Hg₂SbPO₄I₂ [Pm] by rVV10 => conduction-band effective mass 0.78 m_0
IrHf₂ [P4/mmm] by r2SCAN meta-GGA => V/N 18.9 Å³/atom
TiZrHf₂N₄ [P3m1] by r2SCAN meta-GGA => ρab (phonon-limited, 300 K) 40.13 μΩ cm, phonon-limited resistivity along the c axis at 300 K 12.83 μΩ cm, electron-phonon coupling strength λ 0.460, electron mean free path λ (300 K) 6.620 nm
ZnPd₂Ba [R3̄m] by BEEF-vdW => calculated bandgap 0.00 eV
Cu₂LiPSe₄ [I4̄2m] by PET-MAD-S 1.6+D3(BJ) (machine-learned potential) => elastic stiffness c44 31.44 GPa, polycrystalline Poisson's ratio ν (Hill average) 0.326, polycrystalline P-wave velocity 4.197 km s⁻¹, aggregate shear-wave velocity VS 2.131 km s⁻¹, elastic Debye temperature θD 258.4 K
GaFeRh₂ [P4/mmm] by r2SCAN meta-GGA => lattice constant a 4.232 Å, c-axis lattice parameter 2.995 Å, crystallographic density Dx 10.26 g/cc, mean nearest-neighbour (NN) spacing 2.592 Å, avg. distance from Rh to its 8 NNs 2.592 Å
Ga₂Al₂SrBaO₈ [P3̄] by rMS-RPBEl => V/N 14.6 Å³/atom
ZrSc₂N₃ [Immm], uniaxial strain ε = -1% along [010] by SevenNet-l3i5 (machine-learned potential) (remark: without LO-TO splitting) => maximum zone-center phonon frequency (no LO-TO splitting) 531 cm-1
Mg2Cd4S3Se3 [Cm] by r2SCAN meta-GGA (remark: doubtful) => conduction-band effective mass 0.25 m_0
Sn₄SiGe₅ [Cm] by DFT (PBEsol) => density of states within about 0.2 eV of the Fermi energy 0.044 states/eV per atom
scheelite-type VYO₄ [I4₁/a], uniaxial strain ε = +1% along [001] by r2SCAN meta-GGA => average transverse strain -0.263 %
CoCuAl2 [Cmme], on the lattice of IrCuAl2 by r2SCAN meta-GGA (remark: doubtful) => electrical resistivity at 300 K 22.9 μΩ cm
SnNi₂Zr₂ [Cmmm], ε_biax = +1.5% in the (010) plane by DFT-LDA => density of states within about 0.2 eV of the Fermi energy 0.655 states/eV per atom, E_strained − E_unstrained 5.724 meV atom⁻¹, average in-plane stress (tensile positive) 3.378 GPa
L12 Ni₃Ge by rVV10 (remark: without LO-TO splitting) => maximum zone-center phonon frequency (no LO-TO splitting) 278 cm-1
SbSBr [P3m1], cell parameters taken from InSBr by r2SCAN+D3(BJ) => mean nearest-neighbour (NN) spacing 2.742 Å, ⟨dNN⟩ (Sb site, 3-fold coordination) 2.632 Å
RbCsSi₂H₄ [P1] by mBEEF => enthalpy of formation -0.19 eV/atom
NiYB₂ [Amm2] by PET-OMat-S (machine-learned potential) => V/N 13.6 Å³/atom
Ga₆NbTi [P4/mmm], cell parameters taken from TiNbAl₆ by DFT (PBEsol) => electrical resistivity at 300 K 21.5 μΩ cm
AlNbC [P4/nmm] by r2SCAN meta-GGA => V/N 13.1 Å³/atom
GaInAg₂GeO₆ [C2] by MACE-MPA-0+D3(BJ) (machine-learned potential) => bulk modulus 100 GPa
Na₄Cl₃Br [Pm3̄m] by r2SCAN meta-GGA => relative permittivity εr (electronic contribution, averaged over directions) 2.487, direction-averaged n(0) 1.577, Δn (ne − no) 0.000
Zr₃WSi₃Ge [Pm] by PET-OMat-S (machine-learned potential) => enthalpy of formation -0.60 eV/atom
YLa₃O₆ [P3m1] by DFT (PBEsol) => calculated Eg^dir 3.881 eV
Sr₂H₃Br [P3̄m1] by BLYP => low-frequency dielectric constant 14.6